DFT-r2SCAN gives CuRhHf4 (space group P4/mmm) a density of states at the Fermi level with spin-orbit coupling of 0.56 per eV per atom and a SOC-corrected cohesive energy of 5.94 eV atom⁻¹.
DFT-HSE06 predicts that ZnCs2H4 (space group Pnma) has a calculated direct gap Eg^dir of 5.01 eV and a calculated Eg^SOC of 4.95 eV.
DFT-r2SCAN predicts that Cr2WV (space group F-43m) has a reflectance at a wavelength of 450 nm of 58 %, a reflectance at a wavelength of 550 nm of 57 %, a reflectance at a wavelength of 633 nm of 58 % and a reflectance at a wavelength of 650 nm of 59 %.
DFT-r2SCAN predicts that In3PdMg6 (space group P21/m) has a mean Bader charge on magnesium atoms of 1.39 e, a mean Bader charge on palladium atoms of -3.69 e and a mean Bader charge on indium atoms of -1.56 e.